Computed values

When a trigonal PtSeTe(11-20) slab in P3m1 (3.9 Å film) is calculated with DFT-r2SCAN (remark: doubtful: it includes the strain energy of another functional's geometry), the surface energy γ is 0.60 J m-2. We ran DFT-r2SCAN on a neutral Ca vacancy in CaCo2P2 in I4/mmm (25-atom cell) and found that its density of states within about 0.4 eV of the Fermi energy is 0.474 states/eV per atom, its spin polarization P close to the Fermi level is 22.87 %, its total spin moment m_s of the cell is 6.245 μ_B and its highest spin moment of any atom is 0.655 μ_B. When an orthorhombic PtNiSi2(100) slab in Pmn21 (5.2 Å film) is calculated with DFT-PBE, the surface energy γ is 1.53 J m-2. When a neutral missing Si atom in tetragonal WGeSi in I4mm (27-atom cell, from the pure elements) is calculated with MS2 (remark: doubtful: it includes the strain energy of another functional's geometry), the energy of formation is 1.86 eV. We ran MACE-MPA-0 (machine-learned potential) on Cu3Au-type Ag3Au and found that its S-wave velocity of the polycrystalline material is 1.503 km/s and its Debye temperature derived from elastic moduli is 192.5 K. When a monoclinic ordered PtSe0.5Te1.5(010) slab in Cm (4.0 Å film) is calculated with DFT-r2SCAN, the density of states within about 0.2 eV of the Fermi energy is 0.632 states/eV per atom. When a sheet of WSTe in P-3m1 (2 layers) is calculated with HSE06@PBE, the conduction band minimum below the vacuum level is 2.83 eV. We ran DFT-PBEsol on a tetragonal MnAuZn2(110) slab in P4/mmm (3.9 Å film) and found that its net magnetic moment μ is 0.94 μ_B/atom. When a Ga substitutional on Ge (site 2 of 2) in a sheet of GeAsSe (1 in 8) is calculated with DFT-PBEsol, the WF is 5.64 eV. We ran revTPSS on a rhombohedral ordered PbSe0.5Te0.5(11-20) slab in R-3m (4.4 Å film) and found that its conduction band minimum below the vacuum level is 3.35 eV. We ran DFT-PBEsol on monoclinic HgZn5Se6 in Pm and found that its formation energy is -0.57 eV/atom. When a (110) surface slab of indium(III) nitride (about 8 Å thick, with Al for the outermost In) is calculated with RPBE, the WF is 4.84 eV.